First-principles data

Formula & System & Method & Remark & Ionic polarization calculated from formal charges [μC/cm2] \\
\hline
perovskite phase of CaTiO$_{3}$ & (001) film at -1% biaxial strain, space group P21/m, pseudocubic axes a ≤ b & LDA & not checked against measurements; functionals disagree on whether it's polar & 0.0 \\
rutile TiO$_{2}$ with 2 Al_Ti and 1 V_O per 16-f.u. cell & lowest arrangement found, (110) film strained 50% of the way to the lattice of RuO2, space group Cm, the ideal rutile cell's axes a ≤ b & PBEsol & not checked against measurements; the rutile cell can't hold a distortion that may lower it; for one orientation of the dopants; the cell is polar, so this may be a frozen ferroelectric's response; undoped rutile TiO2 comes out much too soft; includes local shifts around the defects & 16.7 \\
Ruddlesden-Popper Sr3Ti2O7 with 1 Zr for Ti in 2 formula units & stress-free, space group C2, the ideal Ruddlesden-Popper cell's axes a ≤ b & LDA & not checked against measurements; the cell is polar, so this may be a frozen ferroelectric's response; its symmetry isn't settled; includes local shifts around the defects & 1.7 \\
TiO$_{2}$:Sc (anatase, 3 Sc_Ti and 1 Sc_int in 12 formula units) & lowest arrangement found, stress-free, space group P1, the ideal anatase cell's axes a ≤ b & LDA & not checked against measurements; the cell is polar, so this may be a frozen ferroelectric's response; includes local shifts around the defects & 5.3 \\